First-principles data

| Formula | Case | Method | Remark | Result |
|---|---|---|---|---|
| amorphous Al2O3 with 7.2×10¹⁴ OH/cm² | reaction MoOF4 → MoOF3* + F* (with one of the surface's OH pulled off it and onto the Mo), slab cell with a surface area of 1.11 nm² | r2SCAN+rVV10 | one patch of a glass that a learned potential made; the slab has a lower form | Mo–O separation at the saddle point for the bond that forms 1.97 Å; F–Al separation at the saddle point for the bond that forms 1.83 Å; Mo–F separation at the saddle point for the bond that breaks 2.15 Å; lower bound on the magnitude of the imaginary vibrational frequency at the transition state 29 cm-1 |
| clean Mo(110) surface | reaction MoO2(acac)2 → MoO(acac)2* + O* (MoO2(acac)2 = bis(acetylacetonato)dioxomolybdenum), slab cell with a surface area of 1.54 nm² | r2SCAN+rVV10 | an unconfirmed saddle; other bonds change too | Mo–O separation at the saddle point for the bond that breaks 2.59 Å; lower bound on the magnitude of the imaginary vibrational frequency at the transition state 38 cm-1 |
| a-SiO2 with a Si-CH3 coverage of 4.1 nm⁻² | reaction MoOCl4 → MoOCl3* + Cl* (opening one of the surface's Si-O bonds), slab cell with a surface area of 1.45 nm² | r2SCAN+rVV10 | one patch of a glass that a learned potential made; the slab may have a lower form | Mo–O separation at the saddle point for the bond that forms 1.91 Å; Cl–Si separation at the saddle point for the bond that forms 2.12 Å; Mo–Cl separation at the saddle point for the bond that breaks 2.76 Å; O–Si separation at the saddle point for the bond that breaks 2.38 Å; lower bound on the magnitude of the imaginary vibrational frequency at the transition state 25 cm-1 |
| TiN(111) with a full monolayer of O at the next-layer N lattice sites and 1/3 ML H bonded to O | reaction Mo(MeCp)(CO)2(NO) → Mo(MeCp)(CO)(NO)* + CO (Mo(MeCp)(CO)2(NO) = dicarbonyl(methylcyclopentadienyl)(nitrosyl)molybdenum), slab cell with a surface area of 0.93 nm² | r2SCAN+rVV10 | - | Mo–O separation at the saddle point for the bond that forms 2.57 Å; Mo–C separation at the saddle point for the bond that breaks 2.50 Å; lower bound on the magnitude of the imaginary vibrational frequency at the transition state 79 cm-1 |
| hydroxylated monoclinic ZrO2(-111), with 4.5 bridging OH per nm² | reaction MoO2Cl2 → MoO2Cl* + Cl*, 1.33 nm² cell | r2SCAN+rVV10 | other bonds change too | Mo–O separation at the saddle point for the bond that forms 1.81 Å; Cl–Zr separation at the saddle point for the bond that forms 2.76 Å; Mo–Cl separation at the saddle point for the bond that breaks 2.78 Å; lower bound on the magnitude of the imaginary vibrational frequency at the transition state 64 cm-1 |
| bare Pt(111) | reaction MoO2Cl2 → MoOCl2* + O* (dissociative adsorption), 1.07 nm² cell | r2SCAN+rVV10 | its electronic state is in doubt; other bonds change too | transition-state interatomic distance of the Mo–O bond broken in the reaction 2.51 Å; lower bound on the imaginary vibrational wavenumber of the transition state 85 cm-1 |